Calculated properties

| crystal | symmetry | system | observed | method | remark | result |
|---|---|---|---|---|---|---|
| TaSiP | P4/nmm | - | - | r2SCAN+SOC | - | E_f -0.65 eV per atom |
| InGa5Se5S | Cm | - | - | PET-OMAD-S+D3(BJ) (machine-learned potential) | - | Hill shear modulus 22.76 GPa; Young's modulus E in the Hill approximation 56.97 GPa; Poisson's ratio νH in the Hill approximation 0.252 |
| VGa₂Al₈ | P-1 | - | - | GGA-PBEsol | - | a-axis length 3.829 Å; b-axis lattice constant 6.539 Å; cell parameter along the c axis 7.340 Å; mass per unit volume 3.895 g/cm^3; mean NN distance 2.717 Å; minimum interatomic distance 2.692 Å |
| chalcopyrite CuAlS2 | I-42d | Ge substituting for S, 1 in 16 | - | GGA-PBEsol | doubtful | total spin moment ms of the cell 0.222 Bohr magnetons; maximum local spin moment 0.043 Bohr magnetons |
| Sn₂GeSiO₈ | C2 | Sb substituting for Sn (Sb_Sn), 1 out of 4 | - | HSE | - | calculated largest spacing between adjacent energy levels near the Fermi level 1.962 eV; calculated energy gap between occupied and unoccupied states 1.490 eV; total spin moment ms of the cell 1 Bohr magnetons; maximum local spin moment 0.235 Bohr magnetons |
| tetragonal SrHfO3 | I4/mcm | - | SrHfO3 (cubic perovskite, Pm-3m): band gap = 6.1 eV | BEEF-vdW | - | calculated largest spacing between adjacent energy levels near the Fermi level 4.242 eV; calculated energy gap between occupied and unoccupied states 4.242 eV |
| Au₂Pd₃Sn₂(001) | C2/m | 13.0 Å thick film | - | SOGGA | - | average DOS within approximately ±0.2 eV of the Fermi level 0.391 states/eV per atom |
| YHfZn2 | P4/mmm | Cd substituting for Zn, 1 in 16 | - | r²SCAN | - | a-axis length 3.406 Å; cell parameter along the c axis 6.929 Å; ⟨dNN⟩ (dopant site, 13-fold coordination) 3.146 Å; relative variation of the volume per atom 1.062 % |
| K2NiF4-type calcium orthogermanate | - | - | - | HSE | - | calculated band gap Eg 5.11 eV |
| FePd₂Au(110) | P4/mmm | 7.8 Å thick film | - | vdW-DF-cx | - | electron work function 5.08 eV |
| Pd₄CdGa | P1 | - | - | r2SCAN+D3(BJ) | - | average DOS within approximately ±0.4 eV of the Fermi level 0.316 states/eV per atom; energy of mixing ΔE_mix (reference states: Pd₂Cd and Pd₂Ga, both in space group C2/m) 8.241 meV/atom |
| Ge2Si9C | Cm | neutral Ge interstitial, 36-atom cell, from the pure elements | - | HSE | doubtful: it includes the strain energy of another functional's geometry | formation enthalpy 4.18 eV |
| SrFe₂PAs | I4mm | Pb substituting for As (Pb_As), 1 out of 5 | - | PBEsol+DMFT | - | maximum PM-phase persistent d-shell moment 0.342 Bohr magnetons; maximum instantaneous local moment of a d shell 1.760 Bohr magnetons |
| Pt₃Al | I4/mcm | Au substituting for Pt (Au_Pt) (site 1 of 2), 1 out of 24 | - | r²SCAN | - | average DOS within approximately ±0.4 eV of the Fermi level 0.466 states/eV per atom |
| cesium hexachloroselenate(110) | Fm-3m | 10.9 Å thick film | - | r²SCAN | - | ionization potential (IP) 6.94 eV |
| ScCu2AlGa2 | Cccm | - | - | mBEEF | doubtful: it includes the strain energy of another functional's geometry | energy of mixing ΔE_mix (reference states: ScCu₂Al₃ and ScCu₂Ga₃, both in space group P6/mmm) -14.14 meV/atom |
| Hf5Se6Te4 | Cm | - | - | r2SCAN+D3(BJ) | - | average DOS within approximately ±0.4 eV of the Fermi level 0.126 states/eV per atom |
| ScZrP₂ | R-3m | Hf substituting for Zr (Hf_Zr), 1 out of 7 | - | GGA-PBEsol | - | average DOS within approximately ±0.4 eV of the Fermi level 0.354 states/eV per atom |
| Ti₃CrN₄(11-20) | R-3m | 7.4 Å thick film | - | v2-sregTM | doubtful | electron work function 3.52 eV |
| CdZnO₂ | R3m | Se substituting for O (Se_O) (next to 3 Cd and 1 Zn), 1 out of 16 | - | r²SCAN | - | substitutional energy 2.81 eV |
| Pt₃Cu₄ | R3 | - | - | optB88-vdW | doubtful: it includes the strain energy of another functional's geometry | E_f -0.08 eV per atom |
| MoSi2-type OsAl₂(001) | - | 16.6 Å thick film | - | GGA-PBEsol | - | surface energy σ 2.14 J m-2 |
| MgZn₃O₄(100) | I4/mmm | 8.5 Å thick film | - | r2SCAN+D4 | - | ionization potential (IP) 4.92 eV |
| LuBiO₃ | Pnma | Sb substituting for Bi (Sb_Bi), 12.5% Sb-doped | - | r²SCAN | - | calculated largest spacing between adjacent energy levels near the Fermi level 3.273 eV; calculated energy gap between occupied and unoccupied states 3.273 eV |